We ran DFT-r2SCAN on MoPtSi in Pnma and found that its permittivity at 633 nm (ε1) is 7.4 and its permittivity at 633 nm (ε2) is 27.
When Na3LiTh2S6 in C2/m, #12 is calculated with DFT-r2SCAN, the formation energy is -1.90 eV per atom.
We ran DFT-r2SCAN on Mg5Zr in P4/mmm, #123 and found that its width of hyperbolic range is 0.00 eV and its mean interband ε2 from 800 to 2500 nm is 55.
When BaRh2Ga2 in Fddd, #70 is calculated with DFT-r2SCAN, the nearest neighbours (Rh–Ga) is 2.43 Å and the nearest neighbours (Ba–Rh) is 3.42 Å.
We ran DFT-r2SCAN on La2LuS3 in P-3m1 and found that its field gradient Vzz (La) is -3.41 ×10²¹ V/m², its field gradient's asymmetry (La) is 0.00, its quadrupole coupling size (La) is 17.0 MHz, its highest NQR line (La) is 3.64 MHz, its field gradient Vzz (Lu) is 2.15 ×10²¹ V/m² and its field gradient's asymmetry (Lu) is 0.00.
We ran DFT-r2SCAN on TiTa in P4/mmm, #123 and found that its net magnetic moment is 0.00 μB per atom.
When Ba2ScPuO6 in Fm-3m, #225 is calculated with r²SCAN+U, the mean Bader charge (Ba) is 1.58 e, the mean Bader charge (Sc) is 2.10 e, the mean Bader charge (Pu) is 2.56 e and the mean Bader charge (O) is -1.30 e.
When LaYRu4P4 in P4/mmm, #123 is calculated with DFT-r2SCAN, the formation energy is -1.15 eV per atom.
We ran r²SCAN shifted to the HSE06 gap on LaTeF in P63/mmc and found that its calculated onset above band gap is 0.08 eV, its onset of direct absorption at 10 per μm is 2.84 eV, its direct absorption at 589 nm is 2.0 per μm and its efficiency of an ideal solar cell 0.5 μm thick by direct absorption is 25.2 %.
We ran r²SCAN+rVV10 on Cs2KSn2Cl7 in I4/mmm, #139 and found that its electron mass (in the ab plane) is 0.25 m_e and its electron mass (along c) is 8.4 m_e.
When NaCaF3 in Pnma, #62 is calculated with DFT-r2SCAN, the electron density of states mass is 0.58 m_e, the effective density of conduction states at 300 K is 1.1e+19 per cm³, the distance to the next conduction band is 2.02 eV, the hole mass is 9.1 m_e, the hole density of states mass is 11 m_e and the effective density of valence states at 300 K is 8.6e+20 per cm³.
We ran r²SCAN+rVV10 on NpI3Br in Cmcm and found that its electron mass (along b) is 6.5 m_e, its electron mass (along a) is 22 m_e and its electron mass (along c) is 29 m_e.
When NbPt2Be in P4/mmm, #123 is calculated with DFT-r2SCAN, the electrons per atom (filled shells, Nb 4d) is 4.2, the band centre from the Fermi level (filled shells, Nb 4d) is -2.71 eV, the electrons per atom (filled shells, Pt 5d) is 8.8 and the band centre from the Fermi level (filled shells, Pt 5d) is -4.28 eV.
When lithium barium phosphate (LiBaPO4) in P31c, #159 is calculated with DFT-r2SCAN, the quadrupole coupling size (Ba) is 75.8 MHz, the highest NQR line (Ba) is 37.9 MHz, the field gradient Vzz (P) is 0.72 ×10²¹ V/m² and the field gradient's asymmetry (P) is 0.01.
We ran r²SCAN+rVV10 shifted to the HSE06 gap on C7H14NNaO9P2 in P-1, #2 and found that its refractive index at long wavelengths is 1.64, its electronic permittivity is 2.71, its refractive index at 589 nm is 1.67, its birefringence at long wavelengths is 0.145, its birefringence at 589 nm is 0.164 and its Abbe number is 36.
When K4PaU3O12 in Im-3m, #229 is calculated with DFT-HSE06, the calculated band gap is 3.85 eV.
We ran r²SCAN+rVV10 shifted to the HSE06 gap on Rb2KUSe4 in P2/m, #10 and found that its refractive index at long wavelengths is 2.24, its electronic permittivity is 5.00, its refractive index at 589 nm is 2.46, its birefringence at long wavelengths is 0.274, its birefringence at 589 nm is 0.423 and its onset of direct absorption at 1 per μm is 2.00 eV.
We ran r²SCAN+rVV10 on K6Br3Cl2F in C2/m and found that its calculated band gap is 4.99 eV.
When Na4Tl3AgO8 in C2/m, #12 is calculated with DFT-r2SCAN, the volume is 13.3 Å³ per atom.
When Cu7Ag in C2/m, #12 is calculated with DFT-r2SCAN, the formation energy is 0.07 eV per atom.
When ScZr2NiCu2Al3 in Amm2, #38 is calculated with DFT-r2SCAN, the absorption of a small sphere in water (400 to 700 nm) is 15 μm²/μm³ and the absorption of a small sphere in water (700 to 1350 nm) is 5.7 μm²/μm³.
When CoMn2O6 in Cmce, #64 is calculated with r²SCAN+U+rVV10, the net magnetic moment is 0.78 μB per atom.
We ran DFT-r2SCAN on LiAg3Ru2O6 in C2/m, #12 and found that its states at the Fermi level per eV per atom of its element (Ag 4d) is 0.009, its states at the Fermi level per eV per atom of its element (Ru 4d) is 0.49 and its states at the Fermi level per eV per atom of its element (O 2p) is 0.041.
We ran DFT-r2SCAN on SrCa2Cu6 in P6/mmm and found that its shear modulus is 24.7 GPa, its Young's modulus is 64.6 GPa, its Poisson ratio is 0.31, its density is 5.01 g/cm³, its hydrostatic bulk modulus is 52.8 GPa and its universal anisotropy index is 0.38.
We ran DFT-r2SCAN on Sc2Zn16Sn in R3m, #160 and found that its elastic constant (C11) is 157 GPa, its elastic constant (C12) is 56.5 GPa, its elastic constant (C13) is 56.8 GPa, its elastic constant (C33) is 185 GPa, its elastic constant (C44) is 60.1 GPa and its elastic constant (C14) is 1.5 GPa.
When BaBe2As2 in I4/mmm is calculated with DFT-r2SCAN, the distance to the next valence band is 0.00 eV.
We ran r²SCAN+rVV10 on K2U2VSe6 in C2/m, #12 and found that its mean electron effective mass is 2.20 electron masses.
When Cs2VBr4Cl2 in Fmmm is calculated with r²SCAN+U+rVV10 shifted to the HSE06 gap, the refractive index at 589 nm (along a) is 2.69, the refractive index at 589 nm (along b) is 2.31 and the refractive index at 589 nm (along c) is 2.75.
When NaCm2F8 in C2/m, #12 is calculated with DFT-r2SCAN, the calculated band gap is 0.00 eV.
When C9H10N4O in P-1, #2 is calculated with DFT-r2SCAN, the r2SCAN gap without the coupling is 3.71 eV.
When BaAg2GeAs in I4mm, #107 is calculated with DFT-r2SCAN, the interband ε2 (3 eV) is 9.2 and the interband ε2 (5 eV) is 8.2.
When NaLi2InBr6 in R3 is calculated with r²SCAN+rVV10, the energy above hull is 20 meV/atom, the cohesive energy is 3.03 eV/atom and the density is 4.06 g/cm³.